With HISS, we obtain for the point defect C(O) in rock salt MgO (net magnetization 1 μB (q = +3), 2 μB (q = +2), metastable geometry for q = +2) (remark: it has rearranged away from the named sites; one charge is never the lowest (negative U)) a mass-weighted atomic displacement between the relaxed +3 and +2 charge states of 3.04 amu^½ Å and a maximum atomic displacement between charge states +3 and +2 of 0.44 Å.